Simulation summary

Task: estimate the r²SCAN result for monoclinic W2S5O [C2/m].
Answer: atomic volume 27 Å³ per atom

Q: What does r²SCAN+rVV10 give for tetragonal In2GaF5 [I4mm] (+2% axial strain in the [110] direction)?
A: The length of lattice vector a is 5.882 Å, the density is 4.309 g/cm³, the average nearest-neighbor distance is 2.016 Å, the longest Ga–neighbour distance in the first coordination sphere is 1.874 Å and the mean lateral strain ε_lat is -0.761 %.

Task: estimate the GGA-PBEsol result for tetragonal HfPd2Ag [I4/mmm] (constrained to the HfPd2Cu lattice).
Answer: min. optical phonon freq. at Γ (imag. as negative) 134.2 cm^-1

Q: What does MVS give for orthorhombic Nd2Ni2Ga [Immm]?
A: The density of states within about 0.2 eV of the Fermi energy is 1.012 states/eV per atom, the spin polarization near EF is 38.46 % and the highest spin magnetic moment among all atomic sites is 3.141 μ_B.

Task: estimate the r²SCAN result for tetragonal MgMnNi2C [P4/mmm] (remark: not the ground state; doubtful).
Answer: bulk modulus 146 GPa

Q: What does GGA-PBEsol give for tetragonal SrPb2SnO [P4/mmm]?
A: The calculated energy band gap is 0.0 eV.

Q: What does HSE give for GaAlN2 [R-3m] (+0.75% uniaxial strain along [0001])?
A: The calculated minimum direct energy gap is 3.902 eV.

Task: estimate the GGA-PBEsol result for tetragonal YLuAgO2 [I4mm].
Answer: atomic volume 17 Å³ per atom

Task: estimate the MACE-MPA-0 (machine-learned potential) result for AlPS4 [I-4] (remark: without LO-TO splitting).
Answer: highest optical phonon frequency at Γ 487 cm^-1

Task: estimate the r²SCAN+SOC result for tetragonal HfTiZn2 [P4mm].
Answer: E_form -0.2 eV atom⁻¹

Task: estimate the HSE result for tetragonal MoRu2Ni2 [I4mm].
Answer: E_form 0.3 eV atom⁻¹

Task: estimate the vdW-DF-C09 result for rhombohedral GaAl2B2Sb5 [R3m].
Answer: calculated energy band gap 0.0 eV

Q: What does GGA-PBEsol give for HfNbCSn [P-6m2]?
A: The density of states within about 0.2 eV of the Fermi energy is 0.564 states/eV per atom.

Task: estimate the N12-SX result for Pt3Se4Te2 [C2/m].
Answer: calculated energy band gap 0.0 eV

Q: What does r²SCANh give for orthorhombic InGaAl2N4 [Amm2] (-0.5% (001) biaxial strain)?
A: The calculated energy band gap is 2.8 eV.

Q: What does PET-OMat-S (machine-learned potential) give for orthorhombic Pt4AgTiCu4 [Pmmm] (under an applied pressure of 5 GPa) (remark: without LO-TO splitting)?
A: The highest optical phonon frequency at Γ is 262 cm^-1.

Q: What does WC give for tetragonal Ir2RhZn [I-4m2]?
A: The calculated energy band gap is 0.0 eV.

Task: estimate the PET-OMAD-S (machine-learned potential) result for tetragonal MgGa2SnN4 [I-42m] (remark: without LO-TO splitting).
Answer: highest optical phonon frequency at Γ 641 cm^-1

Task: estimate the SevenNet-0+D3(BJ) (machine-learned potential) result for monoclinic YSc3In2N6 [P2/m].
Answer: bulk modulus 188 GPa

Q: What does MACE-MPA-0 (machine-learned potential) give for rhombohedral MnCo2Zn4 [R-3m]?
A: The atomic volume is 13 Å³ per atom.

Task: estimate the SevenNet-l3i5 (machine-learned potential) result for rhombohedral In3Al2AsSb4 [R3m].
Answer: bulk modulus 43 GPa

Task: estimate the MS-PBEl result for orthorhombic LaNiPdAs2 [F222] (remark: doubtful: it includes the strain energy of another functional's geometry).
Answer: energy relative to the composition-weighted average of LaNi2As2 and LaPd2As2 in their I4/mmm forms 38.79 meV/atom

Task: estimate the G0W0+BSE result for CdY2SiO6 [R-3] (on the lattice of CdLa2SiO6).
Answer: n_BSE(589 nm) 2.146

Task: estimate the GGA-PBEsol result for orthorhombic Na4Cu2PSb [Amm2].
Answer: min. optical phonon freq. at Γ (imag. as negative) 81.38 cm^-1

Task: estimate the DFT-LDA result for Sn3Si2Ge [Imm2] (-0.5% biaxial strain in the (001) plane).
Answer: min. optical phonon freq. at Γ (imag. as negative) 63.43 cm^-1

Task: estimate the HSE result for orthorhombic HfTiWCu [Imm2].
Answer: density of states within about 0.4 eV of the Fermi energy 0.592 states/eV per atom

Task: estimate the r²SCAN+SOC result for orthorhombic InAlB2Sb4 [Pmm2].
Answer: calculated energy band gap 0.0 eV

Task: estimate the HISS result for Pb2SnSTe2 [P3m1].
Answer: calculated minimum direct energy gap 0.955 eV

Q: What does r²SCAN give for monoclinic GeCu2O4 [C2/c] (-1.2% axial strain in the [100] direction)?
A: The atomic volume is 11 Å³ per atom.

Task: estimate the r²SCAN result for orthorhombic Ti3Si [Pmmn].
Answer: atomic volume 15 Å³ per atom

Q: What does HSE give for tetragonal Al4NP2As [P-4m2]?
A: The calculated energy band gap is 1.7 eV.

Task: estimate the SevenNet-l3i5+D3(BJ) (machine-learned potential) result for rhombohedral LaFCl2 [R3m].
Answer: maximum phonon frequency at Γ (simulation cell) 357.5 cm^-1